First-principles data

Within HSE06 ΔSCF on r2SCAN+rVV10 geometries, an F atom (bonded to C, and to Al of the surface) of intact adsorbed octafluorocyclobutane on clean α-Al2O3(0001) (coverage 0.73 per nm²) (remark: its lab check passed, but had no case like this; less sure, as electrons probably drifted into a level that the hole pulls down) is found to have a BE(F 1s) relative to E_vac of the surface prior to adsorption (single-line experimental calibration) of 694.97 eV.
Within r2SCAN ΔSCF on r2SCAN+rVV10 geometries, an F atom (in C4HF5; bonded to C; F-C 1.39 Å; one of 3 alike) of reacted hexafluorobutadiene (split into C4HF5 (with H from the slab, on N) and F (with no bond to the surface)) on AlN(0001), with NH2 on three in four of the top Al atoms and NH3 on the rest (coverage 1.00 per nm²) (remark: its lab check passed, but had no case like this; the slab has an unscreened polarization field; the slab's own field lowers the top's lines by roughly 0.55 eV against the substrate's; other products may be lower) is found to have a BE(F 1s) relative to E_vac of the surface prior to adsorption (single-line experimental calibration) of 690.17 eV.